First-principles data

1. Cl-covered Si(001)-2×1, strained by +1.5% in its plane, reaction H(g) + Cl* → HCl(g) (abstraction by a radical) at a surface Si atom, 2.44 nm² cell: r2SCAN+rVV10 (remark: not checked against measurements) ΔE_ads before reaction (negative if bound) -0.04 eV, energy of the separated products relative to the separated reactants -0.38 eV, ΔE_rxn from the separated reactants to the adsorbed products, prior to desorption -0.51 eV, E_des of the gaseous product 0.13 eV